Calculated properties

When Sr3MoO6 (P21/c) is calculated with r²SCAN, the mean Bader basin volume (Sr) is 16.6 Å³, the mean Bader basin volume (Mo) is 8.4 Å³ and the mean Bader basin volume (O) is 14.8 Å³. We ran r²SCAN on Pd5AuIn3 (P63/mcm) and found that its mean Bader basin volume (Pd) is 17.6 Å³, its mean Bader basin volume (Au) is 18.7 Å³ and its mean Bader basin volume (In) is 15.5 Å³. We ran r²SCAN on Sc3RuAl3Sn2 (P-62m) and found that its mean Bader basin volume (Sc) is 12.2 Å³, its mean Bader basin volume (Ru) is 35.1 Å³, its mean Bader basin volume (Al) is 11.2 Å³ and its mean Bader basin volume (Sn) is 35.5 Å³. We ran r²SCAN on trigonal NaSrLaF6 (P3, trigonal) and found that its mean Bader basin volume (Na) is 8.8 Å³, its mean Bader basin volume (Sr) is 15.4 Å³, its mean Bader basin volume (La) is 16.9 Å³ and its mean Bader basin volume (F) is 14.3 Å³. When monoclinic In4Bi5 (C2/m, monoclinic) is calculated with r²SCAN+rVV10, the mean Bader basin volume (In) is 26.9 Å³ and the mean Bader basin volume (Bi) is 33.9 Å³. We ran r²SCAN on orthorhombic YbNiSi2 (Cmcm, orthorhombic) and found that its mean Bader basin volume (Yb) is 14.9 Å³, its mean Bader basin volume (Ni) is 14.9 Å³ and its mean Bader basin volume (Si) is 17.1 Å³. When trigonal InTiTaO6 (P-31c, trigonal) is calculated with r²SCAN, the mean Bader basin volume (In) is 11.8 Å³, the mean Bader basin volume (Ti) is 6.8 Å³, the mean Bader basin volume (Ta) is 8.9 Å³ and the mean Bader basin volume (O) is 12.9 Å³. When Ag7Zn2Al3 (P2/m) is calculated with r²SCAN, the mean Bader basin volume (Ag) is 18.7 Å³, the mean Bader basin volume (Zn) is 15.0 Å³ and the mean Bader basin volume (Al) is 12.8 Å³. We ran r²SCAN on trigonal YMg2S3 (P-3m1, trigonal) and found that its mean Bader basin volume (Y) is 15.5 Å³, its mean Bader basin volume (Mg) is 5.7 Å³ and its mean Bader basin volume (S) is 28.8 Å³. We ran r²SCAN on monoclinic MnSc2Se2S2 (Cm, monoclinic) and found that its mean Bader basin volume (Mn) is 12.1 Å³, its mean Bader basin volume (Sc) is 10.4 Å³, its mean Bader basin volume (Se) is 31.0 Å³ and its mean Bader basin volume (S) is 28.2 Å³. When orthorhombic perovskite magnesium titanium trioxide is calculated with r²SCAN, the mean Bader basin volume (Mg) is 4.9 Å³, the mean Bader basin volume (Ti) is 6.7 Å³ and the mean Bader basin volume (O) is 12.5 Å³. When tetragonal La2Pt4ZnGe3 (P-4m2, tetragonal) is calculated with r²SCAN, the mean Bader basin volume (La) is 21.0 Å³, the mean Bader basin volume (Pt) is 23.0 Å³, the mean Bader basin volume (Zn) is 13.0 Å³ and the mean Bader basin volume (Ge) is 15.6 Å³. We ran r²SCAN+rVV10 on C11H17Cl3O4 (P21) and found that its mean Bader basin volume (C) is 7.3 Å³, its mean Bader basin volume (H) is 6.0 Å³, its mean Bader basin volume (O) is 15.4 Å³ and its mean Bader basin volume (Cl) is 29.7 Å³. We ran r²SCAN on tetragonal MnPd3Sb (P4/mmm, tetragonal) and found that its mean Bader basin volume (Mn) is 11.1 Å³, its mean Bader basin volume (Pd) is 17.5 Å³ and its mean Bader basin volume (Sb) is 19.5 Å³. We ran r²SCAN on monoclinic Sr4Rh2Ga3 (C2/m, monoclinic) and found that its mean Bader basin volume (Sr) is 23.8 Å³, its mean Bader basin volume (Rh) is 27.6 Å³ and its mean Bader basin volume (Ga) is 30.2 Å³. When triclinic VCl5 (vanadium(V) chloride) (P-1, triclinic) is calculated with r²SCAN+rVV10, the mean Bader basin volume (V) is 7.8 Å³ and the mean Bader basin volume (Cl) is 26.6 Å³. We ran r²SCAN on rhombohedral Ca2NpIr3 (R-3m, rhombohedral) and found that its mean Bader basin volume (Ca) is 12.8 Å³, its mean Bader basin volume (Np) is 19.6 Å³ and its mean Bader basin volume (Ir) is 24.4 Å³. We ran r²SCAN on orthorhombic RbK2PtO2 (Pnnm, orthorhombic) and found that its mean Bader basin volume (Rb) is 27.8 Å³, its mean Bader basin volume (K) is 20.8 Å³, its mean Bader basin volume (Pt) is 34.6 Å³ and its mean Bader basin volume (O) is 17.6 Å³. We ran r²SCAN on monoclinic LaTcO4Cl (C2/m, monoclinic) and found that its mean Bader basin volume (La) is 18.5 Å³, its mean Bader basin volume (Tc) is 12.6 Å³, its mean Bader basin volume (O) is 16.9 Å³ and its mean Bader basin volume (Cl) is 33.0 Å³. When Ca2CdTeO6 (P21/c) is calculated with r²SCAN, the mean Bader basin volume (Ca) is 11.8 Å³, the mean Bader basin volume (Cd) is 13.9 Å³, the mean Bader basin volume (Te) is 8.4 Å³ and the mean Bader basin volume (O) is 13.7 Å³. We ran r²SCAN on trigonal CsTc(SO4)2 (P-3, trigonal) and found that its mean Bader basin volume (Cs) is 36.1 Å³, its mean Bader basin volume (Tc) is 12.2 Å³, its mean Bader basin volume (S) is 3.6 Å³ and its mean Bader basin volume (O) is 15.3 Å³. When tetragonal FrK2TaTe4 (I-42m, tetragonal) is calculated with r²SCAN+rVV10, the mean Bader basin volume (Fr) is 43.5 Å³, the mean Bader basin volume (K) is 24.4 Å³, the mean Bader basin volume (Ta) is 19.0 Å³ and the mean Bader basin volume (Te) is 55.6 Å³. When orthorhombic Ca2MnPt2 (Immm, orthorhombic) is calculated with r²SCAN, the mean Bader basin volume (Ca) is 14.0 Å³, the mean Bader basin volume (Mn) is 18.5 Å³ and the mean Bader basin volume (Pt) is 30.5 Å³. We ran r²SCAN+rVV10 on SrAc2S4 (I-42d) and found that its mean Bader basin volume (Sr) is 18.3 Å³, its mean Bader basin volume (Ac) is 23.6 Å³ and its mean Bader basin volume (S) is 29.0 Å³.